Si: silicon with 2 C and 1 O added, and 1 Si removed, structure 4c76c1 by PBEsol → energy from the start -0.93 eV